DFT results

We ran DFT (PBEsol) on the (11-20) surface of SrMgIrO6 (space group P312) (10.4 Å film) and found that its surface energy σ is 0.6 J/m^2.
We ran DFT-LDA on the Cs2SrSn2S4(100) surface (space group No. 12) (7.9 Å film) and found that its surface energy σ is 0.3 J/m^2.
We ran PET-OMat-S (machine-learned potential) on the Li3NbO4(100) surface (space group No. 139) (4.1 Å film) and found that its surface energy σ is 0.3 J/m^2.
When the (010) surface of Ti5V3C2N2 (space group Cm) (10.2 Å film) is calculated with SOGGA (remark: doubtful: it includes the strain energy of another functional's geometry), the surface energy σ is 2.8 J/m^2.
When the AgInSTe(010) surface (space group No. 9) (4.3 Å film) is calculated with DFT-LDA (remark: doubtful: it includes the strain energy of another functional's geometry), the surface energy σ is 0.4 J/m^2.
When the Pd6NiIn5(001) surface (space group No. 71) (6.5 Å film) is calculated with r2SCAN meta-GGA, the surface energy σ is 0.8 J/m^2.
When the Ca3N2(100) surface (space group No. 12) (19.4 Å film) is calculated with DFT (PBEsol), the surface energy σ is 0.9 J/m^2.
We ran r2SCAN+SOC on the BaPd2Ag4(100) surface (space group No. 139) (3.5 Å film) (remark: doubtful: it includes the strain energy of another functional's geometry) and found that its surface energy σ is 1.1 J/m^2.
When the TaPt5(010) surface (space group No. 65) (11.8 Å film) is calculated with r2SCAN+SOC (remark: doubtful: it includes the strain energy of another functional's geometry), the surface energy σ is 1.7 J/m^2.
We ran TM on the CoFe(110) surface (space group No. 221) (7.9 Å film) (remark: doubtful: it includes the strain energy of another functional's geometry) and found that its surface energy σ is 3.0 J/m^2.
When the Ag4SnSe5(001) surface (space group No. 87) (8.2 Å film) is calculated with r2SCAN meta-GGA, the surface energy σ is 0.4 J/m^2.
When the Pb3SnS4(010) surface (space group No. 11) (10.3 Å film) is calculated with r2SCAN meta-GGA, the surface energy σ is 0.4 J/m^2.
When the IrZnIn2(0001) surface (space group No. 194) (8.6 Å film) is calculated with optB88-vdW (remark: doubtful: it includes the strain energy of another functional's geometry), the surface energy σ is 1.0 J/m^2.
When the (110) surface of zinc-blende InP (space group F-43m) (18.7 Å film) is calculated with Vashishta (force field), the surface energy σ is 0.6 J/m^2. As measured, it has a surface energy of 0.86 J/m² ((110) face, fracture surface energy).
When the (001) surface of AuIn (space group Cmcm) (8.5 Å film) is calculated with r2SCAN meta-GGA, the surface energy σ is 0.8 J/m^2.
We ran DFT (PBEsol) on the (100) surface of LaRhPtAl2 (space group P4/nmm) (4.3 Å film) and found that its surface energy σ is 1.4 J/m^2.
When the Mg3Ag2Ga4Al2(0001) surface (space group No. 164) (12.2 Å film) is calculated with r2SCAN meta-GGA, the surface energy σ is 0.8 J/m^2.
We ran r2SCAN meta-GGA on the (010) surface of Sr2HgAsSb (space group Cmc21) (16.7 Å film) and found that its surface energy σ is 0.7 J/m^2.
When the Mo2CoB2(100) surface (space group No. 71) (11.0 Å film) is calculated with r2SCAN+rVV10, the surface energy σ is 4.5 J/m^2.
When the FePd2Cu(100) surface (space group No. 139) (7.8 Å film) is calculated with HSE06 hybrid DFT (remark: doubtful: it includes the strain energy of another functional's geometry), the surface energy σ is 1.5 J/m^2.
We ran r2SCAN+rVV10 on the ScRuCoP2(100) surface (space group No. 119) (5.7 Å film) and found that its surface energy σ is 2.3 J/m^2.
We ran BEEF-vdW on the (001) surface of Au3Cu2 (space group C2/m) (8.9 Å film) (remark: doubtful: it includes the strain energy of another functional's geometry) and found that its surface energy σ is 1.0 J/m^2. Experiment gives Cu0.4Au0.6 (alloy) a mean surface energy of 0.91 J/m² (1123 K).
When the CsBH4(001) surface (space group No. 216) (7.2 Å film) is calculated with r2SCAN+D3(BJ), the surface energy σ is 0.1 J/m^2.
When the Sr2GaSbP(010) surface (space group No. 11) (6.6 Å film) is calculated with DFT-LDA (remark: doubtful: it includes the strain energy of another functional's geometry), the surface energy σ is 0.8 J/m^2.
We ran PET-OMat-S (machine-learned potential) on the Mg3Ag3Zn2(100) surface (space group No. 71) (5.0 Å film) and found that its surface energy σ is 0.9 J/m^2.
When the Rb2CdSnTe4(100) surface (space group No. 121) (4.4 Å film) is calculated with r2SCAN+SOC (remark: doubtful: it includes the strain energy of another functional's geometry), the surface energy σ is 0.2 J/m^2.
We ran PET-OMAD-S+D3(BJ) (machine-learned potential) on the Sc4Rh5In(110) surface (space group No. 123) (9.1 Å film) and found that its surface energy σ is 2.3 J/m^2.
We ran vdW-DF3-opt2 on the LiScIrSb(110) surface (space group No. 216) (9.0 Å film) (remark: doubtful: it includes the strain energy of another functional's geometry) and found that its surface energy σ is 1.2 J/m^2.
We ran DFT (PBEsol) on the PtNi3(100) surface (space group No. 139) (7.2 Å film) and found that its surface energy σ is 2.5 J/m^2.
We ran DFT (PBEsol) on the YZn2Ga(10-10) surface (space group No. 194) (7.4 Å film) and found that its surface energy σ is 1.4 J/m^2.
We ran HSE06 hybrid DFT on the Pt3Sn(0001) surface (space group No. 194) (9.2 Å film) (remark: doubtful: it includes the strain energy of another functional's geometry) and found that its surface energy σ is 1.2 J/m^2.
We ran HSEsol on the Zr2NbSi2(100) surface (space group No. 127) (10.3 Å film) (remark: doubtful: it includes the strain energy of another functional's geometry) and found that its surface energy σ is 2.9 J/m^2.